DFT results

A Ti atom (in C7H13N2Ti; bonded to 2 N and 5 C, and to N of the surface) of the adsorbed product of the step N-Ti(C5H5)(NMe2)2* + NH3 → N-Ti(C5H5)(NH2)(NMe2)* + HNMe2 (earlier: TiCp(NMe2)3 binds at N-H and loses NMe2 as HNMe2) on TiN(111), with a full layer of NH in the places of the next N (coverage 1.08 per nm²) was studied in PBEsol ΔSCF on r2SCAN+rVV10 geometries (remark: its lab check passed, but had no case like this; an idealized termination; the product may have lower forms; less sure for a transition metal in a compound), where its core-level Ti 2p3/2 binding-energy shift (relative to the substrate's own line) equals 0.86 eV.